Within GFN1-xTB (tight binding), zinc-blende aluminum arsenide [#216] (+1.5% uniaxial deformation along [111]) is found to have a strain energy per atom of 1.434 meV per atom and a σ (uniaxial, tension positive) of 1.430 GPa. rhombohedral PdNiSi4 [#166] was studied in r2SCAN, where its heat of formation equals -0.2 eV/atom. rhombohedral AlBNP [#160] (strained +3% in shear between [1-100] and [0001]) was studied in PBEsol on HSE06 bands + SOC, where its isotropically averaged electron mobility μ_e at 300 K equals 551.5 cm²/Vs. Within PBE, tetragonal ZrInN2 [#123] is found to have a cell volume per atom of 13 Å³/atom. cubic AlB3As4 [#215] was studied in PET-OMAD-S (machine-learned potential), where its enthalpy of mixing ΔH_mix from the F-43m end members AlAs and BAs equals 205.3 meV per atom. Within PET-MAD-S 1.6 (machine-learned potential), trigonal ZrSiC2 [#156] (remark: doubtful) is found to have a Tr(κ_L)/3 at 300 K of 59.34 W/mK, a κ_L perpendicular to c at 300 K of 61.51 W/mK, a c-axis lattice thermal conductivity at 300 K of 55.00 W/mK and an average κ_L at 300 K (isotopically pure) of 65.76 W/mK. rock-salt lithium chloride [#225] was studied in PBE, where its Voigt–Reuss–Hill shear modulus equals 20.54 GPa, its isotropic Young's modulus in the Voigt–Reuss–Hill (VRH) scheme equals 50.76 GPa, its elastic constant C11 equals 52.43 GPa, its elastic constant C12 equals 21.76 GPa and its elastic constant C44 equals 24.98 GPa. When it is measured, the shear modulus is 20.04 GPa (rock salt, 300 K, Hill average of single-crystal constants, ultrasonic pulse), the Young's modulus is 47.97 GPa (NaCl structure, polycrystal, 298 K, Voigt-Reuss-Hill average of single-crystal constants, from single-crystal elastic constants), the C11 is 49.27 GPa (single crystal, 295 K), the C12 is 22.8 GPa (rock-salt, single crystal, 298 K) and the C44 is 24.6 GPa (NaCl structure, single crystal, 298 K, adiabatic, ultrasonic). Within GW (G₀W₀@LDA), rock-salt rubidium chloride is found to have a calculated band gap E_g of 7.8 eV. In the lab, it shows a band gap of 8.2 eV (rocksalt, 80 K, direct, Γ15(3/2)-Γ1 interband threshold, optical absorption).